As on Se's site in MgZn3Se4 (P-43m) (an ordered alloy) was studied in DD-RSH-CAM (remark: a lower state may be missing; a charge may not be stable; an unsure finite-size correction; this method missed its lab check), where its (+5/+3) charge transition level above the VBM equals 0.18 eV and its (+5/+3) charge transition level below the CBM equals 3.19 eV.
A Sc-on-Sn substitution (Sc_Sn) in rutile SnO2 (P4_2/mnm) (energetically preferred configuration in each charge state) was studied in DD-r2SCAN (remark: not checked against measurements), where its (+1/0) charge transition level above the VBM equals 0.95 eV, its pressure coefficient of the (+1/0) charge transition level with respect to the valence band edge equals -7 meV/GPa and its pressure coefficient of the energy separation from the (+1/0) level up to the CBM equals 60 meV/GPa.
Within r2SCAN with HSE06 band edges, a Ca-on-In substitution (Ca_In) in bixbyite In2O3 (Wyckoff 24d, CN = 6 (O), d_avg = 2.19 Å) (remark: the host's gap may be too narrow; the carriers probably lie mostly on the host's atoms; this method missed its lab check) is found to have a (+1/−1) charge transition level above the VBM of 0.91 eV and a (+1/−1) charge transition level below the CBM of 1.70 eV.
Within HSE06 hybrid DFT, C on Si's site next to N on C's site in 4H-SiC (P63mc) (in its lowest form at each charge) (remark: not checked against measurements) is found to have a (0/−1) charge transition level above the VBM of 2.80 eV, a pressure coefficient of the (0/-1) charge transition level with respect to the valence band edge of 3 meV/GPa and a pressure coefficient of the energy separation from the (0/-1) level up to the CBM of 0 meV/GPa.
Within r2SCAN meta-GGA, a vacancy–Zn defect pair (V_As–Zn_Ga) in GaAs (overall spin moment 1 μB when the defect charge is -1, 0 μB when it is -2) (remark: one charge is never the lowest (negative U); this method missed its lab check) is found to have a (−1/−2) charge transition level above the VBM of 0.85 eV and a (−1/−2) charge transition level below the CBM of 0.11 eV.
Be on Ga's site next to Si on Ga's site in β-Ga2O3 (C2/m) (in its lowest form at each charge) was studied in HSE06 hybrid DFT (remark: its two charges lie on unlike sites or axes; not checked against measurements), where its (+1/0) charge transition level above the VBM equals 0.84 eV, its pressure coefficient of the (+1/0) charge transition level with respect to the valence band edge equals -11 meV/GPa and its pressure coefficient of the energy separation from the (+1/0) level up to the CBM equals 58 meV/GPa.
Within DD-RSH-CAM, a Rh-on-Cd substitution (Rh_Cd) in greenockite (CdS) (remark: less sure for a partly filled d or f shell; a charge may not be stable) is found to have a (+2/+1) charge transition level above the VBM of 0.12 eV, a (+2/+1) charge transition level below the CBM of 2.69 eV, a (0/−1) charge transition level above the VBM of 2.80 eV and a (0/−1) charge transition level below the CBM of 0.01 eV.
S on Si's site next to interstitial F in diamond cubic Si (Fd-3m) (net spin 0 μB at charge +1 and 1 μB at charge 0) was studied in HSE06 hybrid DFT (remark: it has rearranged away from the named sites; depends on the cell's size), where its (+1/0) charge transition level above the VBM equals 1.09 eV and its (+1/0) charge transition level below the CBM equals 0.05 eV.
Within HISS, a Cu–C defect pair (Cu_i–C_O) in α-quartz SiO2 (P3_221) (total spin moment of 0 μB in the +3 charge state and 1 μB in the +2 charge state, with a metastable structure in the +2 charge state) (remark: the same atoms are lower as another defect; the pair isn't bound at some charges; an unsure charge correction; this method missed its lab check) is found to have a (+3/+2) charge transition level above the VBM of 1.85 eV and a (+3/+2) charge transition level below the CBM of 7.13 eV.
Ti on W's site in free-standing monolayer WS2 (2H) under 2% biaxial tension was studied in rev-vdW-DF2 (remark: such values missed their lab check), where its (+1/0) charge transition level above the VBM equals -0.37 eV, its (+1/0) charge transition level below the CBM equals 1.82 eV, its ε(+1/0) vs. vacuum equals -6.24 eV, its (0/−1) charge transition level above the VBM equals 0.65 eV, its (0/−1) charge transition level below the CBM equals 0.80 eV and its ε(0/-1) vs. vacuum equals -5.22 eV.
Ti_i in amorphous LaAlO3 (ground-state site in each structural model, averaged over models) was studied in r2SCAN+rVV10 on r2SCAN geometries (remark: not checked against measurements; a learned potential made the glass), where its (+4/+3) charge transition level above the VBM equals 2.51 eV and its (+3/+2) charge transition level above the VBM equals 3.22 eV.
Within rev-vdW-DF2, intralayer interstitial H in free-standing monolayer ZrSe2 (1T phase) (remark: a shallow level, mostly set by the cell's size; depends on the cell's size; the same atoms are lower as another defect; one charge is never the lowest in HSE06 (negative U); such values missed their lab check) is found to have a (0/−1) charge transition level above the VBM of 0.14 eV, a (0/−1) charge transition level below the CBM of 0.31 eV and an ε(0/-1) vs. vacuum of -5.62 eV.
A vacancy–Sn defect pair (V_In–Sn_Ga) in monoclinic InGaZnO4 (P2/m) (ordered cation arrangement, at the In site with 6 O nearest neighbours, mean distance 2.19 Å, net magnetization 2 μB in charge state 0 and 1 μB in charge state -1) was studied in HSE06 hybrid DFT (remark: one charge is never the lowest (negative U); the same atoms are lower as another defect), where its (0/−1) charge transition level above the VBM equals 1.03 eV and its (0/−1) charge transition level below the CBM equals 1.99 eV.
Interstitial Pd (Pd_i) in tetragonal BaTiO3 (P4mm) was studied in HSE06 hybrid DFT (remark: the perfect host is probably unstable at 0 K; a lower state may be missing; less sure for a partly filled d or f shell; a charge may not be stable; the host's gap is unsure; this method missed its lab check), where its (+3/+2) charge transition level above the VBM equals 0.11 eV and its (+3/+2) charge transition level below the CBM equals 3.23 eV.
Within r2SCAN+rVV10, paired Nb_Mo and P_S substitutionals at adjacent sites in free-standing monolayer 2H-MoS2 (remark: such values missed their lab check) is found to have a (0/−1) charge transition level above the VBM of 0.60 eV, a (0/−1) charge transition level below the CBM of 1.17 eV, an ε(0/-1) vs. vacuum of -5.56 eV, a (−1/−2) charge transition level above the VBM of 1.69 eV, a (−1/−2) charge transition level below the CBM of 0.08 eV and an ε(-1/-2) vs. vacuum of -4.47 eV.
Within r2SCAN+rVV10 with HSE06 band edges, interstitial Ag (Ag_i) in orthorhombic Sb2Se3 (remark: a lower state may be missing; less sure for a partly filled d or f shell) is found to have a (+1/−1) charge transition level above the VBM of 1.08 eV and a (+1/−1) charge transition level below the CBM of 0.33 eV.
Within r2SCAN with HSE06 band edges, a Gd-on-Hf substitution (Gd_Hf) in HfZrO4 (P-1) (ordered alloy) (remark: the host's gap may be too narrow; the carriers probably lie mostly on the host's atoms; this method missed its lab check; 4f levels left out) is found to have a (+1/−1) charge transition level above the VBM of 0.70 eV and a (+1/−1) charge transition level below the CBM of 4.67 eV.
Within HSEsol, a vacancy–La defect pair (V_Ca–La_Ca) in fluorite CaF2 (energetically preferred configuration in each charge state) (remark: not checked against measurements) is found to have a (0/−1) charge transition level above the VBM of 1.46 eV, a pressure coefficient of the (0/-1) charge transition level with respect to the valence band edge of 33 meV/GPa and a pressure coefficient of the energy separation from the (0/-1) level up to the CBM of 36 meV/GPa.
Within dielectric-dependent range-separated hybrid r2SCAN, Si adatom on freestanding monolayer 1T-SnS2 (remark: depends on the cell's size; at one charge the adatom has sunk in, nearly as a split interstitial; the same atoms are lower as another defect; such values missed their lab check) is found to have a (0/−1) charge transition level above the VBM of 3.16 eV, a (0/−1) charge transition level below the CBM of 0.42 eV and an ε(0/-1) vs. vacuum of -4.86 eV.
Interstitial W (W_i) in MgAl2O4 spinel was studied in DD-RSH-CAM (remark: a lower state may be missing; spin-orbit coupling matters here, and is left out; less sure for a partly filled d or f shell; the host's gap may be too wide; this method missed its lab check), where its (−2/−3) charge transition level above the VBM equals 8.57 eV and its (−2/−3) charge transition level below the CBM equals 0.66 eV.
Within PBEsol on r2SCAN geometries, an extra Ti atom in amorphous Al3O3N (mean over cells' lowest sites) (remark: not checked against measurements; a learned potential made the glass; an electronic state is unsure) is found to have a (+3/+2) charge transition level above the VBM of 1.74 eV.
Within r2SCAN with HSE06 band edges, interstitial Pt (Pt_i) in cubic Zn4SeS3 (P-43m) (ordered alloy) (remark: a lower state may be missing; spin-orbit coupling matters here, and is left out; less sure for a partly filled d or f shell; the host's gap may be too narrow) is found to have a (+2/+1) charge transition level above the VBM of 0.44 eV, a (+2/+1) charge transition level below the CBM of 2.59 eV, a (+1/0) charge transition level above the VBM of 0.79 eV and a (+1/0) charge transition level below the CBM of 2.24 eV.
Within DD-r2SCAN, a vacancy–Ti defect pair (V_O–Ti_Hf) in hafnon (HfSiO4) (energetically preferred configuration in each charge state) (remark: not checked against measurements) is found to have a (+1/0) charge transition level above the VBM of 4.73 eV, a pressure coefficient of the (+1/0) charge transition level with respect to the valence band edge of -60 meV/GPa and a pressure coefficient of the energy separation from the (+1/0) level up to the CBM of 84 meV/GPa.
A H–O defect pair (H_i–O_N) in GaN (total spin moment of 1 μB in the +1 charge state and 0 μB in the 0 charge state, with a metastable structure in the +1 charge state) was studied in r2SCAN meta-GGA (remark: one charge is never the lowest (negative U); the pair isn't bound at some charges; this method missed its lab check), where its (+1/0) charge transition level above the VBM equals 0.62 eV and its (+1/0) charge transition level below the CBM equals 1.74 eV.
Within r2SCAN+rVV10 with spin–orbit coupling, an adatom of Sn on free-standing monolayer 1T-PtSe2 (remark: such values missed their lab check) is found to have a (+2/+1) charge transition level above the VBM of -0.32 eV, a (+2/+1) charge transition level below the CBM of 1.72 eV, an ε(+2/+1) vs. vacuum of -6.08 eV, a (+1/0) charge transition level above the VBM of 0.26 eV, a (+1/0) charge transition level below the CBM of 1.14 eV and an ε(+1/0) vs. vacuum of -5.49 eV.
Within G0W0 from r2SCAN + r2SCAN relaxation energies, interstitial Au (Au_i) in YAG (Y3Al5O12) (remark: a lower state may be missing; spin-orbit coupling matters here, and is left out; less sure for a partly filled d or f shell; an unsure finite-size correction; the host's gap may be too narrow; not converged with the cell's size; not checked against measurements) is found to have a (+3/+1) charge transition level above the VBM of 1.82 eV.
Within DD-r2SCAN, a Ca–Ca defect pair (Ca_La–Ca_La) in rhombohedral perovskite LaAlO3 (energetically preferred configuration in each charge state) (remark: not checked against measurements) is found to have a (+1/0) charge transition level above the VBM of 0.36 eV.
Within r2SCAN meta-GGA, a vacancy–Y defect pair (V_N–Y_Al) in AlN (energetically preferred configuration in each charge state) (remark: not checked against measurements) is found to have a (+1/0) charge transition level above the VBM of 3.15 eV, a pressure coefficient of the (+1/0) charge transition level with respect to the valence band edge of 3 meV/GPa and a pressure coefficient of the energy separation from the (+1/0) level up to the CBM of 39 meV/GPa.
A Hf-on-Al substitution (Hf_Al) in cubic Al4Sb3As (P-43m) (ordered alloy) was studied in r2SCAN+rVV10 with HSE06 band edges + a polaron self-interaction correction (remark: spin-orbit coupling matters here, and is left out; less sure for a partly filled d or f shell; this method missed its lab check), where its (+1/0) charge transition level above the VBM equals 1.14 eV and its (+1/0) charge transition level below the CBM equals 0.28 eV.
Within PBEsol on r2SCAN geometries, borosilicate glass with four B for every 15 Si, containing one interstitial Rh atom (ground-state site in each structural model, averaged over models) (remark: not checked against measurements; the glass is a bond-switching model) is found to have a (+2/+1) charge transition level above the VBM of 0.69 eV, a (+1/0) charge transition level above the VBM of 2.22 eV and a (0/−1) charge transition level above the VBM of 3.49 eV.
Within r2SCAN with HSE06 band edges, a Co-on-Pb substitution (Co_Pb) in orthorhombic PbZrO3 (Pbam) (lattice site 4g, 4 bonds to O averaging 2.50 Å) (remark: less sure for a partly filled d or f shell; the carriers may be the host's own; a charge may not be stable; the host's gap is unsure; this method missed its lab check) is found to have a (+4/+3) charge transition level above the VBM of 0.37 eV and a (+4/+3) charge transition level below the CBM of 3.49 eV.
Within r2SCAN meta-GGA, a Ge-on-Al substitution (Ge_Al) in alpha-Al2O3 (overall spin moment 0 μB when the defect charge is -1, 1 μB when it is -2) (remark: one charge is never the lowest (negative U); this method missed its lab check) is found to have a (−1/−2) charge transition level above the VBM of 6.96 eV and a (−1/−2) charge transition level below the CBM of 0.20 eV.